Simulation summary

Sr₂Ca₄La (P3m1)
functional: MACE-MPA-0 (machine-learned potential)
Hill-averaged shear modulus GH: 8.50 GPa
Young's modulus E in the Hill approximation: 22.00 GPa
C11: 32.21 GPa
C12: 15.63 GPa
C13: 6.73 GPa
C33: 37.25 GPa

Ti₂Mo₂CN (Imm2)
functional: PET-MAD-S 1.6 (machine-learned potential)
Hill-averaged shear modulus GH: 91.05 GPa
Young's modulus E in the Hill approximation: 239.1 GPa
Poisson's ratio from the Hill-averaged bulk and shear moduli: 0.313
aggregate compressional wave velocity VP: 6.920 km/s
vt (polycrystal): 3.609 km/s
ΘD (elastic): 519.1 K

ordered TaW₄.₅Mo₀.₅ (P3̄m1)
functional: EAM (force field)
Hill-averaged shear modulus GH: 136.8 GPa
Young's modulus E in the Hill approximation: 353.8 GPa
C11: 469.4 GPa
C12: 194.4 GPa
C13: 189.3 GPa
C33: 475.1 GPa

YLu₂AlLa₁₂O₄ (Pmm2)
functional: MACE-MPA-0 (machine-learned potential)
Hill-averaged shear modulus GH: 31.39 GPa
Young's modulus E in the Hill approximation: 79.45 GPa
frequency of the highest optical mode at Γ in the computed cell: 293.2 cm⁻¹
excess enthalpy over a mechanical mixture of Pmma YLuLa₆O₂ and Pmma LuAlLa₆O₂: 9.108 meV per atom
Poisson's ratio from the Hill-averaged bulk and shear moduli: 0.265
aggregate compressional wave velocity VP: 3.826 km/s

Au₃Ag₂ (I4/mmm)
functional: EAM (force field)
Hill-averaged shear modulus GH: 32.66 GPa
Young's modulus E in the Hill approximation: 90.85 GPa
C11: 203.6 GPa
C12: 97.83 GPa
C13: 124.3 GPa
C33: 154.0 GPa

Bi₂Te₂O (C2/m)
functional: r²SCAN+D3(BJ)
Hill-averaged shear modulus GH: 14.79 GPa
Young's modulus E in the Hill approximation: 38.85 GPa
Poisson's ratio from the Hill-averaged bulk and shear moduli: 0.314

Ca₂Cu₃Al (P6₃/mmc)
functional: PET-MAD-S 1.6 (machine-learned potential)
Hill-averaged shear modulus GH: 26.31 GPa
Young's modulus E in the Hill approximation: 68.62 GPa
C11: 91.86 GPa
C12: 37.09 GPa
C13: 37.48 GPa
C33: 121.4 GPa

La6As2SbP3 (C2/m)
functional: MACE-MPA-0 (machine-learned potential)
Hill-averaged shear modulus GH: 41.53 GPa
Young's modulus E in the Hill approximation: 102.1 GPa
frequency of the highest optical mode at Γ in the computed cell: 228.9 cm⁻¹
Poisson's ratio from the Hill-averaged bulk and shear moduli: 0.229
aggregate compressional wave velocity VP: 4.588 km/s
vt (polycrystal): 2.721 km/s

Mg₂BeCd₃Te₆ (P3m1)
functional: PBEsol
Hill-averaged shear modulus GH: 13.90 GPa
Young's modulus E in the Hill approximation: 37.50 GPa
C11: 60.48 GPa
C12: 30.82 GPa

MoPt₅ (Cmmm)
functional: MACE-MPA-0 (machine-learned potential)
Hill-averaged shear modulus GH: 90.23 GPa
Young's modulus E in the Hill approximation: 242.8 GPa
Poisson's ratio from the Hill-averaged bulk and shear moduli: 0.345
aggregate compressional wave velocity VP: 4.481 km/s
vt (polycrystal): 2.177 km/s
ΘD (elastic): 291.6 K

BaInSnH (P3m1)
functional: PET-OMat-S (machine-learned potential)
Hill-averaged shear modulus GH: 22.89 GPa
Young's modulus E in the Hill approximation: 55.34 GPa
C11: 79.03 GPa
C12: 14.52 GPa
C13: 19.79 GPa
C33: 35.66 GPa

Cd₅ZnS₄Te₂ (Pmm2)
functional: PET-OMat-S (machine-learned potential)
Hill-averaged shear modulus GH: 17.52 GPa
Young's modulus E in the Hill approximation: 46.82 GPa
frequency of the highest optical mode at Γ in the computed cell: 268.5 cm⁻¹
Poisson's ratio from the Hill-averaged bulk and shear moduli: 0.336
aggregate compressional wave velocity VP: 3.779 km/s
vt (polycrystal): 1.879 km/s